Within r²SCAN-L, a (100)-oriented surface of CsBeF3 (#19) (thickness t = 9.6 Å) is found to have an electron affinity of 0.46 eV.